- tungsten molybdenum tin telluride (WMo2SnTe8), isolated sheet, uniaxial ΔL/L0 = +1.5% along the in-plane direction orthogonal to a shortest lattice vector: PBE+D3(BJ) in-plane lateral strain -0.344 %
- Ta2PdS5Se, isolated sheet, uniaxially strained by +1% along a shortest lattice vector: PBEsol in-plane lateral strain -0.144 %
- vanadium molybdenum rhenium sulfide (V2MoReS8), isolated sheet, uniaxial ΔL/L0 = +3% along the in-plane direction orthogonal to a shortest lattice vector: PBE in-plane lateral strain -0.629 %
- ordered Hf0.6Zr0.4S2, isolated sheet, uniaxially strained by +1% along a shortest lattice vector: r2SCAN in-plane lateral strain -0.188 %
- ReMoS3Se, isolated sheet, uniaxially strained by +1.5% along a shortest lattice vector: PBEsol in-plane lateral strain -0.216 %
- BiSbSeTe2, isolated sheet, uniaxially strained by +3% along a shortest lattice vector: PBEsol in-plane lateral strain -0.731 %
- VSnSe4, sheet, -1% uniaxial strain in its plane, at right angles to a shortest lattice vector: PBEsol in-plane lateral strain 0.242 %
- ordered NbSeS0.5Te0.5, isolated sheet, uniaxial ΔL/L0 = +1% along the in-plane direction orthogonal to a shortest lattice vector: PBEsol in-plane lateral strain -0.409 %
- molybdenum rhenium selenide (MoReSe4), isolated sheet, uniaxial ΔL/L0 = +0.8% along the in-plane direction orthogonal to a shortest lattice vector: PBE in-plane lateral strain -0.157 %
- ordered W0.5Mo0.5Se2, isolated sheet, uniaxially strained by +2.4% along a shortest lattice vector: PBEsol in-plane lateral strain -0.491 %
- zirconium tin telluride (ZrSnTe4), isolated sheet, uniaxially strained by +1.6% along a shortest lattice vector: LDA in-plane lateral strain -0.395 %